We ran rev-vdW-DF2 on N,N'-dimethylacetamidinate on RhAl(110) with mixed Al–Rh termination (1.77 nm² cell, Me-amd: N,N'-dimethylacetamidinate) (remark: not checked against measurements) and found that its integral formation energy per adsorbate at 4.0 nm⁻² coverage, vs. CH4(g), NH3(g) and H2(g) is 3.65 eV. When atomic boron adsorbed as a layer on Ni(111) (simulation cell of 0.85 nm² in the surface plane) is calculated with RPBE//rev-vdW-DF2 (remark: not checked against measurements; the surface itself rearranges; lies above a mixture of thinner and denser layers in rev-vdW-DF2; may be far too high, as forms that rebuild the surface were set aside), the mean reaction energy per adsorbate for forming the adlayer from BH3(g) and H2(g), at 9.4 nm⁻² is -1.04 eV. When a layer of atomically adsorbed fluorine on the Si termination of ZrSi2(021) (axis convention c < a < b) (simulation cell of 0.92 nm² in the surface plane) is calculated with optB88-vdW//rev-vdW-DF2 (remark: not checked against measurements; the surface itself rearranges; lies above a mixture of thinner and denser layers in rev-vdW-DF2), the average formation energy per adsorbate with respect to F2 gas, 8.7 adsorbates/nm² is -4.10 eV. When the (111) facet of NiSi, Ni/Si-terminated, with adsorbed OH (simulation cell of 1.16 nm² in the surface plane) is calculated with RPBE//rev-vdW-DF2 (remark: not checked against measurements), the mean reaction energy per adsorbate for forming the adlayer from H2O(g) and H2(g), at 0.9 nm⁻² is -1.09 eV, the mean reaction energy per adsorbate for forming the adlayer from H2O(g) and H2(g), at 3.5 nm⁻² is -1.01 eV, the mean reaction energy per adsorbate for forming the adlayer from H2O(g) and H2(g), at 5.2 nm⁻² is -0.92 eV, the mean reaction energy per adsorbate for forming the adlayer from H2O(g) and H2(g), at 6.9 nm⁻² is -0.83 eV, the mean reaction energy per adsorbate for forming the adlayer from H2O(g) and H2(g), at 8.6 nm⁻² is -0.73 eV and the mean reaction energy per adsorbate for forming the adlayer from H2O(g) and H2(g), at 10.4 nm⁻² is -0.62 eV. When the N* adlayer on a tetragonal MoSi2(110) slab (Mo/Si termination) (simulation cell of 1.25 nm² in the surface plane) is calculated with RPBE//rev-vdW-DF2 (remark: not checked against measurements; the surface itself rearranges; may be far too high, as forms that rebuild the surface were set aside), the average formation energy per adsorbate with respect to N2 gas, 12.0 adsorbates/nm² is 0.04 eV, the average formation energy per adsorbate with respect to N2 gas, 13.6 adsorbates/nm² is 0.15 eV and the average formation energy per adsorbate with respect to N2 gas, 16.8 adsorbates/nm² is 0.47 eV. When an adlayer of Cp on Co/Si-terminated CoSi2(110) (simulation cell of 1.21 nm² in the surface plane) is calculated with r²SCAN+rVV10//rev-vdW-DF2 (remark: not checked against measurements; a forced packing, past saturation), the mean reaction energy per adsorbate for forming the adlayer from CH4(g) and H2(g), at 4.9 nm⁻² is 6.98 eV. We ran r²SCAN+rVV10//rev-vdW-DF2 on an adlayer of tmm on Ru(0001) (1.02 nm² cell, tmm: trimethylenemethane) (remark: a forced packing, past saturation; lies above a mixture of thinner and denser layers in rev-vdW-DF2) and found that its mean reaction energy per adsorbate for forming the adlayer from CH4(g) and H2(g), at 4.9 nm⁻² is 4.06 eV. When F adatom overlayer on Si-terminated TiSi2(111) (C54 phase) (simulation cell of 1.36 nm² in the surface plane) is calculated with r²SCAN+rVV10//rev-vdW-DF2 (remark: not checked against measurements; the surface itself rearranges; may be far too high, as forms that rebuild the surface were set aside), the average formation energy per adsorbate with respect to F2 gas, 15.4 adsorbates/nm² is -4.16 eV and the average formation energy per adsorbate with respect to F2 gas, 17.6 adsorbates/nm² is -4.12 eV. We ran rev-vdW-DF2 on a layer of adsorbed CHC on aluminum-terminated RuAl (100) (simulation cell of 1.07 nm² in the surface plane) (remark: not checked against measurements) and found that its mean reaction energy per adsorbate for forming the adlayer from CH4(g) and H2(g), at 0.9 nm⁻² is 3.45 eV, its mean reaction energy per adsorbate for forming the adlayer from CH4(g) and H2(g), at 1.9 nm⁻² is 3.44 eV, its mean reaction energy per adsorbate for forming the adlayer from CH4(g) and H2(g), at 3.7 nm⁻² is 3.45 eV, its mean reaction energy per adsorbate for forming the adlayer from CH4(g) and H2(g), at 5.6 nm⁻² is 3.49 eV, its mean reaction energy per adsorbate for forming the adlayer from CH4(g) and H2(g), at 7.4 nm⁻² is 3.52 eV and its mean reaction energy per adsorbate for forming the adlayer from CH4(g) and H2(g), at 8.4 nm⁻² is 3.58 eV. When an adlayer of Cp on Ru/Si-terminated CsCl-type RuSi(110) (0.97 nm² cell) is calculated with optB88-vdW//rev-vdW-DF2 (remark: not checked against measurements), the mean reaction energy per adsorbate for forming the adlayer from CH4(g) and H2(g), at 1.0 nm⁻² is 5.18 eV, the mean reaction energy per adsorbate for forming the adlayer from CH4(g) and H2(g), at 2.1 nm⁻² is 5.14 eV, the mean reaction energy per adsorbate for forming the adlayer from CH4(g) and H2(g), at 3.1 nm⁻² is 5.36 eV and the mean reaction energy per adsorbate for forming the adlayer from CH4(g) and H2(g), at 4.1 nm⁻² is 5.47 eV. When an adlayer of atomic B on Co(0001) (0.85 nm² cell) is calculated with optB88-vdW//rev-vdW-DF2 (remark: not checked against measurements), the mean reaction energy per adsorbate for forming the adlayer from BH3(g) and H2(g), at 1.2 nm⁻² is -0.33 eV. When the (111) facet of Al3Sc, Al/Sc-terminated, with adsorbed CH (simulation cell of 1.16 nm² in the surface plane) is calculated with optB88-vdW//rev-vdW-DF2 (remark: not checked against measurements), the mean reaction energy per adsorbate for forming the adlayer from CH4(g) and H2(g), at 0.9 nm⁻² is 1.26 eV and the mean reaction energy per adsorbate for forming the adlayer from CH4(g) and H2(g), at 3.4 nm⁻² is 1.06 eV. When a layer of adsorbed CH3CH(CH2)CH3 on aluminum-terminated Al3Ti (110) (simulation cell of 1.4 nm² in the surface plane) is calculated with rev-vdW-DF2 (remark: not checked against measurements; lies above a mixture of thinner and denser layers in rev-vdW-DF2), the mean reaction energy per adsorbate for forming the adlayer from CH4(g) and H2(g), at 1.4 nm⁻² is 2.24 eV and the mean reaction energy per adsorbate for forming the adlayer from CH4(g) and H2(g), at 2.1 nm⁻² is 2.23 eV. We ran optB88-vdW//rev-vdW-DF2 on a layer of adsorbed NH on silicon-terminated NbSi2 (10-12) (simulation cell of 1.53 nm² in the surface plane) (remark: not checked against measurements; the surface itself rearranges; lies above a mixture of thinner and denser layers in rev-vdW-DF2) and found that its mean reaction energy per adsorbate for forming the adlayer from NH3(g) and H2(g), at 11.7 nm⁻² is -0.64 eV. We ran r²SCAN+rVV10//rev-vdW-DF2 on surface-bound CH3C on the (321) facet of molybdenum (simulation cell of 1.11 nm² in the surface plane) and found that its mean reaction energy per adsorbate for forming the adlayer from CH4(g) and H2(g), at 9.9 nm⁻² is 1.47 eV and its mean reaction energy per adsorbate for forming the adlayer from CH4(g) and H2(g), at 10.8 nm⁻² is 1.63 eV. We ran optB88-vdW//rev-vdW-DF2 on adsorbed layer of Ta atoms on Si-terminated TaSi2(10-12) (simulation cell of 1.53 nm² in the surface plane) (remark: not checked against measurements; at best metastable in rev-vdW-DF2; lies above a mixture of thinner and denser layers in rev-vdW-DF2; may be far too high, as forms that rebuild the surface were set aside) and found that its integral formation energy per adsorbate at 7.9 nm⁻², Ta(s) reference is 0.53 eV. We ran rev-vdW-DF2 on surface-bound SiCl on the (111) facet of iridium (simulation cell of 1.03 nm² in the surface plane) and found that its integral formation energy per adsorbate at 7.8 nm⁻² coverage, vs. SiH4(g), HCl(g) and H2(g) is -2.84 eV, its integral formation energy per adsorbate at 8.7 nm⁻² coverage, vs. SiH4(g), HCl(g) and H2(g) is -2.64 eV and its integral formation energy per adsorbate at 9.7 nm⁻² coverage, vs. SiH4(g), HCl(g) and H2(g) is -2.40 eV. When an adlayer of RhCp on Rh(211) (simulation cell of 1.07 nm² in the surface plane) is calculated with optB88-vdW//rev-vdW-DF2 (remark: not checked against measurements), the average formation energy per adsorbate at a coverage of 0.9 nm⁻², relative to bulk Rh and gas-phase CH4 and H2 is 4.09 eV, the average formation energy per adsorbate at a coverage of 1.9 nm⁻², relative to bulk Rh and gas-phase CH4 and H2 is 4.10 eV, the average formation energy per adsorbate at a coverage of 2.8 nm⁻², relative to bulk Rh and gas-phase CH4 and H2 is 4.25 eV and the average formation energy per adsorbate at a coverage of 3.7 nm⁻², relative to bulk Rh and gas-phase CH4 and H2 is 4.50 eV. When atomic Rh adsorbed on Si-terminated RhSi(011) (MnP structure type, axes b < a < c) (simulation cell of 1.58 nm² in the surface plane) is calculated with optB88-vdW//rev-vdW-DF2 (remark: not checked against measurements; the surface itself rearranges), the integral formation energy per adsorbate at 12.6 nm⁻², Rh(s) reference is 0.30 eV, the integral formation energy per adsorbate at 17.7 nm⁻², Rh(s) reference is 0.29 eV and the integral formation energy per adsorbate at 20.2 nm⁻², Rh(s) reference is 0.30 eV. When surface-bound NH on the (111) facet of copper (simulation cell of 0.9 nm² in the surface plane) is calculated with RPBE//rev-vdW-DF2 (remark: at best metastable in rev-vdW-DF2), the mean reaction energy per adsorbate for forming the adlayer from NH3(g) and H2(g), at 15.5 nm⁻² is 2.83 eV. When the TiSi(210) slab (bulk axes b < c < a) with a layer of N adatoms on its Si-terminated surface (simulation cell of 0.97 nm² in the surface plane) is calculated with optB88-vdW//rev-vdW-DF2 (remark: not checked against measurements; the surface itself rearranges; lies above a mixture of thinner and denser layers in rev-vdW-DF2; may be far too high, as forms that rebuild the surface were set aside), the average formation energy per adsorbate with respect to N2 gas, 12.3 adsorbates/nm² is -1.01 eV. We ran optB88-vdW//rev-vdW-DF2 on the (110) facet of NiAl, Al/Ni-terminated, with adsorbed OH (simulation cell of 0.94 nm² in the surface plane) (remark: not checked against measurements; the surface itself rearranges; lies above a mixture of thinner and denser layers in rev-vdW-DF2) and found that its mean reaction energy per adsorbate for forming the adlayer from H2O(g) and H2(g), at 10.7 nm⁻² is -1.00 eV. We ran RPBE//rev-vdW-DF2 on an adlayer of NH on Ni-terminated δ-Ni2Si(100) (axes b < a < c) (1.05 nm² cell) (remark: not checked against measurements; the surface itself rearranges; lies above a mixture of thinner and denser layers in rev-vdW-DF2) and found that its mean reaction energy per adsorbate for forming the adlayer from NH3(g) and H2(g), at 9.6 nm⁻² is 0.88 eV. We ran RPBE//rev-vdW-DF2 on atomic H adlayer on Al/Co-terminated CoAl(110) (simulation cell of 0.91 nm² in the surface plane) (remark: not checked against measurements) and found that its average formation energy per adsorbate with respect to H2 gas, 17.6 adsorbates/nm² is -0.33 eV, its average formation energy per adsorbate with respect to H2 gas, 19.7 adsorbates/nm² is -0.25 eV, its average formation energy per adsorbate with respect to H2 gas, 21.9 adsorbates/nm² is -0.16 eV and its average formation energy per adsorbate with respect to H2 gas, 23.0 adsorbates/nm² is -0.11 eV.